Calculations on a Zn atom (with a share of the trapped electrons; neighbours O at 1.90, 1.93, 1.97 and 2.24 Å; nearest metal Ga at 3.19 Å; 2.46 Å from the defect) at an O vacancy (charge 0; the missing O was bonded to 2 In and 2 Zn; nearest metals In at 1.8 Å, In at 2.2 Å, Zn at 2.5 Å and Zn at 2.6 Å) in low-density non-crystalline InGaZnO4 (mass density 5.24 g/cm³) with HSE06 ΔSCF on r2SCAN geometries (remark: not checked against measurements; a learned potential made the glass) yield a zinc 2p core-level binding energy minus its mean value in the film without defects of 0.31 eV.